DFT results

When the reaction [C2H5S]* + Mo(CO)6 → [C2H5S]Mo(CO)5* + CO at a full inhibitor layer of ethanethiol (bound by EtSH → C2H5S* + ½ H2; 5.0 per nm²) on clean (100)-oriented TiN surface (supercell area 1.78 nm², p_gas = 10 Pa) is calculated with transition-state theory on r2SCAN+rVV10 (remark: not checked against measurements; an unconfirmed saddle; other bonds change too; with estimated vibrations), the log10 of the back-reaction rate constant in s⁻¹ at 250 °C is 6.8 and the log10 of the reaction probability at 250 °C is -16.7.
We ran rev-vdW-DF2//r2SCAN+rVV10 on the reaction HfCp(NMe2)3 → C11H22HfN3* + H* (by C-H scission; HfCp(NMe2)3 = (cyclopentadienyl)tris(dimethylamido)hafnium) at a full inhibitor layer of (dimethylamino)dimethyl(octyl)silane (bound by SiMe2(nOct)(NMe2) → SiC11H26N* + CH3*; 1.3 per nm²) on clean tungsten (110) surface (surface cell area 1.48 nm²) (remark: not checked against measurements; an unconfirmed saddle) and found that its apparent activation energy relative to the separated reactants is 0.44 eV, its activation energy from the adsorbed state is 1.27 eV and its shift of the transition-state energy by the inhibitor, inhibited less uninhibited surface, each at its best site is 3.11 eV.
When the reaction O-[C3H9Si]* + Ru(EtCp)2 → O-Ru(EtCp)* + [C3H9Si]EtCp (Ru(EtCp)2 = bis(ethylcyclopentadienyl)ruthenium) at a full inhibitor layer of (dimethylamino)trimethylsilane (bound by SiMe3(NMe2) + H* → SiC3H9* + C2H7N; 3.1 per nm²) on hydroxylated monoclinic HfO2(-111), with 2.3 terminal OH and 2.3 bridging OH per nm² (1.31 nm² cell) is calculated with rev-vdW-DF2//r2SCAN+rVV10 (remark: not checked against measurements; crowded by its periodic images; from a constrained structure, not a true saddle), the activation energy from the adsorbed state is 6.02 eV.
We ran transition-state theory on optB88-vdW//r2SCAN+rVV10 on tricarbonyl(trimethylenemethane)ruthenium adsorbed on a full inhibitor layer of benzoic acid (bound by PhCOOH + OH* → C7H5O2* + H2O; 3.4 per nm²), less one molecule per cell, on amorphous SiO2 with 4.1×10¹⁴ OH/cm² (surface cell area 1.45 nm²) (remark: not checked against measurements; one patch of a glass that a learned potential made; the slab has a lower form; with estimated vibrations) and found that its E_a(molecular desorption, 250 °C) in the Arrhenius rate law is 0.97 eV, its log10 of the molecular desorption rate constant in s⁻¹ at 150 °C is 6.0, its log10 of the molecular desorption rate constant in s⁻¹ at 250 °C is 8.2 and its log10 of the molecular desorption rate constant in s⁻¹ at 350 °C is 9.7.